DFT results

Within r²SCAN, Cu2AuBe2 (space group I4/mmm) is found to have a calculated density of 10.14 g/cc, a cohesive energy of 3.84 eV per atom and a density of states at the Fermi energy of 0.20 per eV per atom.

Within r2SCAN+rVV10, Ba7Bi2O12 (space group R32) is found to have a calculated density of 6.66 g/cc, an energy above the convex hull of competing phases of -32 meV atom⁻¹ and a cohesive energy of 5.04 eV per atom.

Ba2MgTeS2 (space group Pnma) was studied in r2SCAN+rVV10, where its calculated density equals 4.45 g/cc, its energy above the convex hull of competing phases equals 54 meV atom⁻¹ and its cohesive energy equals 4.52 eV per atom.

Within r²SCAN, La6Nd4Ir23 (space group P-3m1) is found to have a calculated density of 15.70 g/cc, an energy above the convex hull of competing phases of 4 meV atom⁻¹ and a density of states at the Fermi energy of 0.75 per eV per atom.

Ru5Os3PdPt (space group R3m) was studied in r²SCAN, where its calculated density equals 16.37 g/cc, its energy above the convex hull of competing phases equals 17 meV atom⁻¹, its cohesive energy equals 6.56 eV per atom and its density of states at the Fermi energy equals 0.89 per eV per atom.

Within r²SCAN, KCaBiF6 (space group Cmcm) is found to have a calculated density of 4.88 g/cc and an energy above the convex hull of competing phases of 35 meV atom⁻¹.

Sc3AsSe3 (space group I4_132) was studied in r²SCAN, where its calculated density equals 4.56 g/cc, its energy above the convex hull of competing phases equals 7 meV atom⁻¹ and its cohesive energy equals 5.07 eV per atom.

TmV17B36 (space group P6/mmm) was studied in r²SCAN, where its calculated density equals 5.51 g/cc, its energy above the convex hull of competing phases equals 25 meV atom⁻¹ and its density of states at the Fermi energy equals 0.38 per eV per atom.